Relaxed structures from a DFT study of these cases:
- C on Ga's site with added H near the interface of SiO2 on the polar faces of GaN
- C on Ga's site near the interface of SiO2 on the polar faces of GaN

They can include metastable forms and reference structures, such as a clean host or a free molecule. Learned potentials proposed many of the starting structures, and made any amorphous part.

A periodic cell (CGa78H7N75O73Si33), relaxed in r2SCAN:
267
Lattice="11.4786 0 0 -0.4415 11.4701 0 0.483 -0.349 25.1699" pbc="T T T"
N 2.271 8.864 0.429
N 8.432 7.212 0.512
N 4.566 11.131 0.599
N 9.351 4.195 0.708
N 6.223 4.894 0.748
N 3.194 5.75 0.717
N 0.088 6.495 0.716
N 5.384 8.023 0.686
N 1.856 0.48 0.834
N 10.673 9.575 0.825
N 7.691 10.362 0.839
N 10.283 1.197 0.909
N 7.167 1.938 0.901
N 0.982 3.484 0.852
N 4.081 2.745 0.963
Ga 4.04 9.364 1.204
Ga 3.685 0.904 1.333
Ga 7.986 5.445 1.275
Ga 1.851 7.076 1.261
Ga 10.222 7.746 1.258
Ga 7.172 8.558 1.323
Ga 0.993 10.109 1.302
Ga 6.732 0.123 1.382
Ga 8.948 2.442 1.44
Ga 2.733 4.017 1.443
Ga 11.094 4.754 1.364
Ga 4.97 6.214 1.37
Ga 0.532 1.718 1.498
Ga 5.851 3.201 1.529
Ga 9.418 10.899 1.5
N 1.869 7.052 3.248
N 4.05 9.336 3.203
N 6.726 0.126 3.344
N 3.639 0.914 3.312
N 11.118 4.732 3.322
N 8.029 5.502 3.269
N 4.96 6.267 3.314
N 10.215 7.78 3.251
N 7.157 8.54 3.279
N 0.976 10.089 3.263
N 0.547 1.692 3.419
N 8.921 2.444 3.393
N 5.841 3.205 3.446
N 2.739 4.001 3.378
N 9.372 10.85 3.426
Ga 0.091 6.53 3.906
Ga 8.472 7.267 3.949
Ga 5.372 8.068 3.897
Ga 2.299 8.832 3.904
Ga 10.705 9.548 3.944
Ga 4.505 11.106 3.932
Ga 1.877 0.39 3.957
Ga 10.256 1.173 4.029
Ga 7.161 1.906 4.013
Ga 4.052 2.695 4.001
Ga 0.973 3.486 4.002
Ga 9.349 4.244 3.967
Ga 6.286 5.011 3.994
Ga 3.197 5.791 3.964
Ga 7.594 10.31 3.988
N 1.858 0.39 5.907
N 7.143 1.911 5.95
N 4.051 2.712 5.948
N 0.986 3.47 5.935
N 9.355 4.234 5.918
N 3.239 5.793 5.93
N 0.104 6.524 5.881
N 8.461 7.272 5.926
N 5.361 8.086 5.87
N 2.285 8.844 5.853
N 10.701 9.553 5.894
N 4.5 11.128 5.882
N 10.252 1.147 5.976
N 6.278 5.021 5.955
N 7.577 10.283 5.964
Ga 8.912 2.44 6.543
Ga 11.132 4.731 6.537
Ga 1.885 7.061 6.503
Ga 10.241 7.788 6.537
Ga 4.034 9.361 6.492
Ga 6.701 0.122 6.569
Ga 3.61 0.915 6.553
Ga 0.562 1.677 6.568
Ga 5.83 3.22 6.557
Ga 2.74 4.018 6.566
Ga 8.046 5.488 6.609
Ga 5 6.336 6.592
Ga 7.1 8.498 6.588
Ga 0.964 10.094 6.569
Ga 9.364 10.799 6.553
N 1.943 7.072 8.426
N 3.938 9.468 8.421
N 6.703 0.096 8.518
N 3.588 0.942 8.494
N 0.564 1.675 8.521
N 8.897 2.417 8.466
N 5.828 3.221 8.504
N 2.749 4.078 8.505
N 11.145 4.706 8.476
N 10.246 7.779 8.489
N 0.939 10.112 8.535
N 9.336 10.739 8.501
N 8.063 5.445 8.57
N 5.208 6.482 8.63
N 6.972 8.303 8.623
H 4.618 8.811 8.786
Ga 10.226 1.126 9.019
Ga 0.174 6.508 9.01
Ga 7.144 1.908 9.143
Ga 4.028 2.744 9.082
Ga 1.864 0.403 9.228
Ga 0.985 3.465 9.195
Ga 9.398 4.162 9.151
Ga 3.245 5.855 9.205
Ga 8.567 7.184 9.246
Ga 2.261 8.838 9.184
Ga 10.703 9.529 9.228
Ga 7.563 10.279 9.187
Ga 4.467 11.172 9.182
Ga 6.329 4.911 9.296
C 5.96 7.519 9.345
N 5.862 7.628 10.652
N 10.211 1.142 10.892
N 0.244 6.491 10.868
N 3.975 2.764 10.961
N 7.124 1.916 11.078
N 9.374 4.16 11.084
N 3.239 5.77 11.095
N 2.354 8.808 11.063
N 7.698 10.333 11.094
N 4.487 11.155 11.096
N 0.905 3.408 11.208
N 8.571 7.215 11.196
N 1.899 0.4 11.268
N 6.245 4.878 11.277
N 10.769 9.467 11.259
Ga 11.122 4.82 11.614
Ga 6.722 0.114 11.687
Ga 3.722 1.029 11.709
Ga 0.412 1.548 11.71
Ga 8.907 2.371 11.683
Ga 10.391 7.57 11.699
Ga 9.51 10.874 11.685
Ga 5.718 3.062 11.755
Ga 2.718 4 11.799
Ga 8.041 5.402 11.797
Ga 1.919 7.045 11.778
Ga 7.271 8.576 11.799
Ga 4.935 6.245 11.888
Ga 1.107 10.015 11.901
Ga 4.145 9.287 11.969
O 10.665 6.011 13.071
O 10.977 0.315 13.177
O 4.892 2.031 13.215
H 2.722 3.96 13.321
H 1.7 6.901 13.281
O 6.735 -0.084 13.449
O 8.97 1.981 13.452
O 8.211 5.278 13.582
O 7.4 8.922 13.593
O 4.856 6.37 13.72
O 1.497 9.753 13.654
Si 9.845 0.897 14.26
Si 9.637 5.552 14.258
Si 7.095 10.336 14.355
O 8.544 11.059 14.729
Si 4.993 2.391 14.819
O 6.092 3.607 14.881
O 3.175 8.039 14.935
Si 2.409 9.464 14.939
O 10.163 4.221 14.979
O 3.556 10.624 14.985
Si 3.987 6.65 15.068
O 3.542 2.87 15.35
O 2.89 5.443 15.263
O 9.661 6.809 15.281
O 10.606 1.644 15.478
O 5.472 1.165 15.746
O 1.013 3.474 15.652
O 6.126 10.192 15.663
Si 10.929 3.172 15.934
Si 2.526 4.002 15.901
O 7.424 5.797 16.045
Si 4.776 11.043 15.971
Si 6.817 4.273 16.171
O 1.536 9.532 16.291
Si 8.556 6.92 16.444
O 4.854 6.741 16.481
O 8.204 8.495 16.648
O 7.941 3.249 16.709
O 10.505 9.867 16.861
O 5.662 4.407 17.309
O 10.395 3.324 17.476
O 2.624 4.131 17.487
Si 0.504 9.577 17.5
Si 9.023 9.632 17.484
O 4.304 10.763 17.494
O 8.1 10.95 17.682
Si 5.308 5.914 17.823
O 9.159 6.461 17.875
Si 8.863 3.176 18.05
O 0.522 8.159 18.311
O 0.936 10.783 18.516
O 6.634 6.411 18.669
O 8.621 1.796 18.838
Si 2.772 4.872 18.893
O 4.086 5.829 18.874
Si 4.905 -0.193 19.02
Si 8.027 0.303 19
O 9.372 9.172 19.007
O 8.394 4.344 19.084
Si 8.166 5.953 19.056
O 6.438 0.289 19.172
O 1.484 5.8 19.206
O 3.996 1.135 19.256
Si 1.002 7.294 19.597
O 2.943 3.653 19.922
Si 1.21 -0.139 20.039
O 4.05 10.038 20.011
O 1.649 1.407 20.249
O 2.273 8.052 20.247
Si 3.137 2.092 20.255
O 8.164 11.059 20.344
Si 9.448 10.085 20.352
O 8.614 6.604 20.459
O 10.712 11.084 20.46
O 11.247 7.111 20.659
Si 2.881 9.382 20.939
O 1.703 10.485 21.048
Si 9.783 7.349 21.299
O 9.504 8.937 21.476
O 3.958 2.185 21.644
O 5.326 0.032 22.333
O 3.237 8.939 22.473
Si 4.815 1.476 22.795
O 9.659 6.747 22.829
O 5.722 8.961 23.407
O 4.894 4.463 23.513
O 1.099 7.654 23.5
O 6.032 2.236 23.566
O 9.744 2.228 23.628
O 8.344 4.422 23.636
O 11.047 4.581 23.55
O 2.303 5.051 23.56
O 1.089 1.201 23.721
O 6.958 6.563 23.652
O 7.77 -0.245 23.8
O 4.262 6.909 23.795
O 8.31 8.634 23.823
Si 2.264 8.711 23.769
Ga 5.583 10.701 23.777
O 9.893 10.653 23.822
O 3.671 1.048 23.937
Ga 0.736 5.906 23.921
Si 8.515 7.047 23.936
O 1.613 10.209 23.863
Ga 6.583 4.003 23.964
Ga 10.828 0.895 24.102
Si 9.768 3.769 24.051
Si 3.754 5.386 24.088
Si 5.719 7.559 24.083
Si 2.284 0.291 24.242
Si 8.426 10.168 24.236
H 7.62 1.56 25.044
H 1.477 3.085 24.997
H 11.091 9.346 24.979
H 4.643 2.432 25.117

A periodic cell (CGa78H7N75O73Si33), relaxed in r2SCAN:
267
Lattice="11.4786 0 0 -0.4415 11.4701 0 0.483 -0.349 25.1699" pbc="T T T"
N 2.293 8.867 0.422
N 8.454 7.219 0.507
N 4.589 11.137 0.597
N 9.376 4.198 0.7
N 6.246 4.898 0.743
N 3.218 5.752 0.712
N 0.115 6.5 0.705
N 5.404 8.028 0.678
N 1.882 0.485 0.834
N 1.012 3.486 0.845
N 10.698 9.585 0.814
N 7.713 10.376 0.833
N 10.308 1.202 0.901
N 7.186 1.944 0.893
N 4.106 2.748 0.964
Ga 10.251 7.755 1.24
Ga 4.062 9.369 1.202
Ga 3.711 0.908 1.34
Ga 11.124 4.757 1.346
Ga 8.01 5.45 1.264
Ga 1.877 7.08 1.258
Ga 7.189 8.571 1.311
Ga 1.019 10.113 1.3
Ga 6.752 0.132 1.385
Ga 8.968 2.441 1.427
Ga 2.761 4.02 1.444
Ga 4.993 6.22 1.365
Ga 0.557 1.722 1.496
Ga 5.875 3.207 1.529
Ga 9.441 10.905 1.495
N 1.898 7.057 3.243
N 10.25 7.794 3.229
N 4.075 9.342 3.194
N 6.746 0.139 3.345
N 3.666 0.92 3.318
N 11.154 4.737 3.303
N 8.059 5.512 3.261
N 4.984 6.273 3.308
N 7.174 8.558 3.262
N 1.006 10.096 3.258
N 0.57 1.696 3.417
N 8.939 2.441 3.38
N 5.864 3.215 3.446
N 2.768 4.004 3.381
N 9.395 10.857 3.42
Ga 9.389 4.239 3.925
Ga 0.117 6.538 3.89
Ga 8.501 7.297 3.905
Ga 5.392 8.077 3.898
Ga 2.331 8.839 3.908
Ga 10.735 9.56 3.936
Ga 4.528 11.103 3.945
Ga 1.904 0.395 3.959
Ga 10.278 1.178 4.024
Ga 7.178 1.916 4.018
Ga 4.079 2.697 4.011
Ga 1.002 3.489 3.995
Ga 6.309 5.021 3.982
Ga 3.224 5.796 3.964
Ga 7.613 10.323 3.985
N 2.315 8.847 5.846
N 1.884 0.398 5.908
N 1.017 3.472 5.93
N 9.41 4.222 5.87
N 3.268 5.794 5.936
N 0.123 6.53 5.866
N 8.498 7.325 5.873
N 5.384 8.085 5.856
N 10.731 9.575 5.885
N 4.526 11.124 5.884
N 10.269 1.158 5.974
N 7.154 1.936 5.963
N 4.082 2.717 5.965
N 6.328 5.041 5.955
N 7.593 10.304 5.962
Ga 8.137 5.529 6.45
Ga 8.928 2.449 6.534
Ga 11.169 4.736 6.521
Ga 1.907 7.074 6.486
Ga 10.273 7.814 6.514
Ga 9.384 10.808 6.547
Ga 6.709 0.137 6.579
Ga 3.642 0.901 6.562
Ga 0.584 1.678 6.564
Ga 5.851 3.254 6.57
Ga 2.765 4.019 6.566
Ga 5.03 6.35 6.592
Ga 7.108 8.518 6.572
Ga 4.063 9.355 6.587
Ga 1.002 10.095 6.571
N 8.286 5.522 8.414
N 1.912 7.089 8.408
N 4.015 9.39 8.446
N 6.703 0.133 8.53
N 3.601 0.919 8.506
N 0.567 1.679 8.521
N 8.888 2.432 8.464
N 5.807 3.269 8.545
N 2.758 4.076 8.515
N 11.174 4.71 8.466
H 7.333 5.196 8.511
N 10.254 7.806 8.471
N 0.946 10.109 8.532
N 9.338 10.749 8.497
N 5.239 6.474 8.637
N 6.982 8.318 8.606
Ga 10.225 1.13 9.011
Ga 0.161 6.53 8.996
Ga 3.988 2.685 9.09
Ga 9.451 4.144 9.139
Ga 2.366 8.861 9.146
Ga 1.868 0.386 9.211
Ga 7.131 1.932 9.17
Ga 0.992 3.462 9.196
Ga 3.152 5.886 9.196
Ga 8.573 7.262 9.225
Ga 10.722 9.546 9.216
Ga 7.552 10.3 9.168
Ga 4.472 11.045 9.162
C 5.955 7.558 9.332
Ga 5.764 4.852 9.597
N 5.893 7.636 10.636
N 10.199 1.16 10.886
N 0.224 6.493 10.857
N 3.979 2.76 10.979
N 2.32 8.81 11.047
N 7.097 1.932 11.106
N 9.345 4.174 11.064
N 3.244 5.782 11.087
N 7.693 10.347 11.082
N 4.473 11.109 11.112
N 0.899 3.419 11.216
N 8.566 7.217 11.173
N 1.883 0.401 11.259
N 10.752 9.474 11.255
N 6.155 4.906 11.434
Ga 11.104 4.828 11.611
Ga 6.705 0.106 11.681
Ga 3.708 0.997 11.688
Ga 0.404 1.554 11.705
Ga 8.892 2.379 11.683
Ga 10.381 7.579 11.69
Ga 9.501 10.886 11.674
Ga 2.717 4.01 11.808
Ga 8.014 5.418 11.781
Ga 1.889 7.056 11.76
Ga 7.274 8.588 11.774
Ga 5.698 3.037 11.869
Ga 4.108 9.227 11.895
Ga 1.09 10.018 11.889
Ga 4.855 6.42 12.001
O 10.649 6.016 13.068
O 10.964 0.326 13.171
O 4.855 2.012 13.256
H 2.739 4.005 13.332
H 1.71 6.876 13.267
O 6.717 -0.081 13.446
O 8.957 1.991 13.451
O 8.2 5.27 13.565
O 7.372 8.923 13.575
O 1.483 9.751 13.644
O 4.823 6.347 13.83
Si 9.829 0.9 14.255
Si 9.619 5.552 14.253
Si 7.077 10.336 14.346
O 8.529 11.057 14.714
Si 4.961 2.388 14.855
O 6.062 3.602 14.893
Si 2.381 9.48 14.941
O 10.149 4.224 14.978
O 3.122 8.042 14.973
O 3.549 10.62 14.972
Si 3.93 6.659 15.149
O 2.832 5.453 15.337
O 9.626 6.807 15.276
O 3.513 2.875 15.374
O 10.577 1.643 15.483
O 0.987 3.465 15.685
O 6.112 10.191 15.658
O 5.45 1.161 15.773
Si 10.899 3.17 15.944
Si 2.494 3.994 15.947
O 7.374 5.817 16.034
Si 4.758 11.034 15.972
Si 6.782 4.291 16.177
O 1.506 9.59 16.288
Si 8.521 6.923 16.44
O 4.791 6.766 16.561
O 8.18 8.499 16.649
O 7.914 3.276 16.715
O 10.478 9.872 16.86
O 5.629 4.418 17.316
O 10.363 3.325 17.483
O 2.614 4.09 17.532
Si 0.478 9.597 17.501
Si 8.998 9.637 17.485
O 4.275 10.752 17.491
O 8.072 10.952 17.678
Si 5.274 5.91 17.872
O 9.121 6.453 17.868
Si 8.832 3.183 18.057
O 0.517 8.171 18.298
O 0.899 10.797 18.527
O 6.609 6.405 18.7
O 8.586 1.798 18.833
Si 2.739 4.854 18.93
O 4.066 5.793 18.934
Si 4.873 -0.186 19.013
Si 7.996 0.305 18.995
O 9.352 9.18 19.007
O 8.372 4.344 19.101
Si 8.146 5.952 19.067
O 6.406 0.295 19.161
O 3.964 1.142 19.246
O 1.453 5.799 19.194
Si 0.992 7.3 19.584
O 2.881 3.646 19.973
O 4.022 10.05 20.009
Si 1.182 -0.15 20.059
O 2.278 8.036 20.229
O 1.638 1.386 20.295
Si 3.118 2.083 20.275
O 8.13 11.06 20.339
Si 9.418 10.091 20.354
O 8.61 6.607 20.461
O 10.679 11.094 20.474
O 11.239 7.137 20.649
Si 2.867 9.369 20.933
O 1.662 10.442 21.049
Si 9.777 7.359 21.296
O 9.477 8.943 21.476
O 3.978 2.178 21.639
O 5.343 0.031 22.333
O 3.245 8.928 22.459
Si 4.838 1.478 22.793
O 9.671 6.755 22.824
O 5.733 8.965 23.4
O 4.915 4.462 23.509
O 11.066 4.591 23.54
O 1.113 7.661 23.497
O 6.058 2.238 23.556
O 9.772 2.233 23.619
O 8.364 4.423 23.63
O 2.325 5.052 23.553
O 6.976 6.567 23.646
O 1.116 1.203 23.717
O 7.79 -0.239 23.788
O 4.281 6.909 23.788
O 8.323 8.641 23.827
Si 2.284 8.713 23.767
Ga 5.603 10.704 23.777
O 9.914 10.658 23.812
O 3.696 1.06 23.938
Ga 0.759 5.91 23.913
Si 8.531 7.054 23.934
O 1.646 10.216 23.86
Si 9.791 3.773 24.043
Ga 6.605 4.005 23.959
Ga 10.854 0.898 24.094
Si 3.775 5.386 24.084
Si 5.736 7.563 24.077
Si 2.311 0.297 24.244
Si 8.446 10.178 24.231
H 7.632 1.563 25.037
H 1.515 3.081 24.991
H 11.117 9.362 24.968
H 4.664 2.43 25.118

A periodic cell (CGa78H7N75O73Si33), relaxed in r2SCAN:
267
Lattice="11.4786 0 0 -0.4415 11.4701 0 0.483 -0.349 25.1699" pbc="T T T"
N 2.27 8.85 0.437
N 8.432 7.196 0.514
N 4.564 11.115 0.6
N 9.352 4.177 0.713
N 3.196 5.733 0.718
N 0.091 6.479 0.722
N 5.383 8.008 0.688
N 1.853 0.459 0.846
N 6.223 4.877 0.755
N 10.672 9.556 0.835
N 7.689 10.347 0.842
N 10.283 1.179 0.918
N 7.167 1.919 0.907
N 0.983 3.463 0.859
N 4.08 2.724 0.973
Ga 4.041 9.348 1.214
Ga 3.684 0.882 1.347
Ga 7.987 5.429 1.281
Ga 1.855 7.059 1.272
Ga 10.223 7.728 1.267
Ga 7.171 8.541 1.329
Ga 0.992 10.089 1.32
Ga 6.728 0.104 1.392
Ga 8.947 2.423 1.448
Ga 2.734 3.999 1.448
Ga 11.097 4.735 1.368
Ga 4.97 6.199 1.375
Ga 0.532 1.697 1.513
Ga 5.851 3.181 1.536
Ga 9.415 10.88 1.508
N 4.052 9.314 3.206
N 3.639 0.886 3.324
N 11.12 4.709 3.326
N 8.03 5.48 3.275
N 4.96 6.246 3.316
N 1.873 7.032 3.254
N 10.217 7.758 3.26
N 7.157 8.517 3.283
N 0.979 10.062 3.277
N 6.724 0.101 3.352
N 0.545 1.665 3.433
N 8.921 2.417 3.4
N 2.738 3.978 3.383
N 9.37 10.824 3.433
N 5.84 3.181 3.45
Ga 0.097 6.507 3.909
Ga 5.369 8.049 3.911
Ga 2.31 8.811 3.926
Ga 1.878 0.362 3.973
Ga 10.253 1.143 4.041
Ga 7.159 1.88 4.019
Ga 4.05 2.668 4.005
Ga 0.973 3.46 4.008
Ga 9.352 4.218 3.966
Ga 6.282 4.989 3.994
Ga 3.199 5.768 3.97
Ga 8.47 7.247 3.956
Ga 10.707 9.527 3.957
Ga 7.591 10.286 3.998
Ga 4.505 11.075 3.956
N 1.856 0.357 5.923
N 0.984 3.437 5.941
N 9.36 4.201 5.916
N 3.24 5.765 5.934
N 0.112 6.494 5.883
N 8.461 7.248 5.936
N 5.36 8.06 5.869
N 2.299 8.818 5.867
N 10.703 9.531 5.909
N 4.504 11.096 5.897
N 10.245 1.107 5.99
N 7.144 1.885 5.956
N 4.047 2.683 5.951
N 6.273 4.994 5.953
N 7.572 10.254 5.973
Ga 8.911 2.409 6.543
Ga 5.825 3.192 6.549
Ga 11.135 4.705 6.534
Ga 1.896 7.042 6.508
Ga 10.251 7.76 6.527
Ga 6.698 0.092 6.582
Ga 3.613 0.88 6.561
Ga 0.556 1.641 6.572
Ga 2.739 3.991 6.564
Ga 8.044 5.453 6.587
Ga 5 6.321 6.594
Ga 7.083 8.473 6.6
Ga 4.048 9.33 6.607
Ga 0.978 10.054 6.589
Ga 9.351 10.758 6.577
N 1.95 7.055 8.434
N 6.705 0.08 8.534
N 3.578 0.937 8.502
N 0.54 1.636 8.528
N 8.897 2.385 8.47
N 5.822 3.196 8.498
N 2.741 4.06 8.505
N 11.149 4.681 8.478
N 8.068 5.397 8.545
N 10.262 7.742 8.479
N 4.011 9.399 8.477
N 9.295 10.68 8.538
N 5.208 6.447 8.632
N 6.969 8.267 8.643
N 0.934 10.064 8.564
Ga 10.203 1.07 9.021
Ga 0.195 6.483 8.999
Ga 7.137 1.884 9.127
Ga 4.021 2.726 9.068
Ga 9.406 4.127 9.135
Ga 4.454 11.09 9.125
Ga 1.858 0.364 9.2
Ga 0.983 3.428 9.181
Ga 3.257 5.843 9.187
Ga 8.564 7.147 9.156
Ga 2.373 8.827 9.152
Ga 10.697 9.491 9.223
Ga 7.503 10.211 9.237
Ga 6.331 4.888 9.261
C 5.926 7.507 9.353
N 5.857 7.561 10.659
N 10.164 1.061 10.899
N 0.305 6.451 10.863
N 3.96 2.779 10.956
N 7.121 1.949 11.07
N 9.398 4.119 11.077
N 3.247 5.746 11.089
N 8.709 7.052 11.094
N 2.381 8.811 11.099
N 4.448 11.239 11.087
N 0.893 3.358 11.203
N 7.568 10.29 11.163
N 1.862 0.375 11.255
N 6.267 4.837 11.254
N 10.747 9.423 11.285
H 8.122 7.8 11.44
Ga 11.139 4.786 11.602
Ga 6.692 0.215 11.703
Ga 3.645 1.062 11.665
Ga 0.366 1.5 11.694
Ga 8.915 2.342 11.671
Ga 10.474 7.523 11.699
Ga 9.422 10.792 11.71
Ga 5.701 3.06 11.75
Ga 2.692 3.988 11.79
Ga 8.054 5.322 11.78
Ga 4.964 6.166 11.83
Ga 1.955 7.014 11.786
Ga 4.057 9.448 11.768
Ga 1.068 10.014 11.909
Ga 6.376 8.98 12.129
O 10.691 6.002 13.062
O 10.954 0.277 13.181
O 4.908 2.078 13.227
H 2.684 3.973 13.314
H 1.714 6.935 13.291
O 6.713 -0.081 13.471
O 8.979 1.993 13.451
O 8.215 5.333 13.566
O 4.888 6.476 13.649
O 1.55 9.813 13.648
O 7.339 8.973 13.7
Si 9.641 5.584 14.247
Si 9.866 0.923 14.264
Si 7.095 10.413 14.452
Si 4.996 2.461 14.821
O 8.543 11.122 14.792
O 6.1 3.674 14.877
O 3.252 8.116 14.872
Si 2.445 9.517 14.941
O 10.14 4.251 14.98
Si 4.035 6.71 15.022
O 3.578 10.691 14.995
O 2.93 5.513 15.217
O 3.543 2.942 15.34
O 9.682 6.853 15.255
O 10.663 1.689 15.448
O 1.018 3.575 15.642
O 5.461 1.249 15.776
O 6.132 10.305 15.758
Si 10.944 3.22 15.924
Si 2.538 4.087 15.883
O 7.461 5.835 16.038
Si 4.76 11.133 16.017
Si 6.84 4.318 16.17
O 1.581 9.534 16.296
O 4.896 6.789 16.439
Si 8.591 6.965 16.434
O 8.246 8.543 16.646
O 7.949 3.276 16.703
O 10.557 9.89 16.867
O 5.685 4.463 17.306
O 10.405 3.349 17.466
O 2.639 4.231 17.465
Si 0.551 9.592 17.514
Si 9.076 9.667 17.494
O 4.257 10.831 17.521
O 8.171 10.995 17.689
Si 5.337 5.977 17.801
O 9.195 6.503 17.862
Si 8.873 3.211 18.044
O 0.558 8.171 18.315
O 0.988 10.795 18.529
O 6.665 6.476 18.639
O 8.625 1.839 18.844
Si 2.813 4.926 18.891
O 4.113 5.905 18.85
Si 8.069 0.331 19.005
Si 8.191 6.002 19.04
O 9.416 9.202 19.016
Si 4.932 -0.172 19.054
O 8.406 4.391 19.064
O 6.479 0.273 19.158
O 4.057 1.168 19.314
O 1.522 5.831 19.25
Si 1.023 7.323 19.621
O 3.019 3.689 19.893
Si 1.255 -0.101 20.045
O 4.089 10.046 20.03
O 1.674 1.457 20.22
Si 3.167 2.133 20.273
O 2.274 8.105 20.273
O 8.213 11.098 20.35
O 8.627 6.646 20.446
Si 9.489 10.113 20.365
O 10.761 11.102 20.47
O 11.257 7.135 20.663
Si 2.91 9.42 20.969
O 1.764 10.56 21.067
Si 9.794 7.372 21.307
O 9.527 8.963 21.487
O 3.936 2.217 21.689
O 5.329 0.042 22.331
O 3.248 8.96 22.498
Si 4.806 1.476 22.815
O 9.657 6.747 22.823
O 5.727 8.952 23.407
O 4.905 4.467 23.507
O 1.116 7.632 23.495
O 6.022 2.229 23.591
O 9.75 2.218 23.628
O 8.346 4.412 23.639
O 11.044 4.577 23.554
O 2.309 5.03 23.56
O 1.09 1.186 23.729
O 6.958 6.554 23.652
O 7.767 -0.257 23.799
O 4.257 6.904 23.798
O 8.313 8.623 23.823
Si 2.267 8.7 23.786
O 9.89 10.644 23.828
Ga 5.578 10.694 23.777
O 3.669 1.018 23.95
Ga 0.745 5.889 23.93
Si 8.515 7.036 23.939
O 1.592 10.189 23.875
Ga 6.586 3.997 23.976
Ga 10.828 0.883 24.114
Si 9.77 3.758 24.057
Si 3.757 5.375 24.091
Si 5.718 7.55 24.086
Si 8.423 10.158 24.241
Si 2.277 0.269 24.256
H 1.478 3.057 25.005
H 11.094 9.329 24.988
H 7.62 1.539 25.051
H 4.647 2.407 25.129
